DFT results

- O at the Σ13 symmetric tilt grain boundary of fcc Cu with boundary plane (431) and tilt axis [1̄11], lowest-energy interstitial site, one solute atom per 0.98 nm²: r²SCAN (remark: this method missed its lab check) E_seg relative to an interstitial site in bulk Cu (negative if bound) -1.06 eV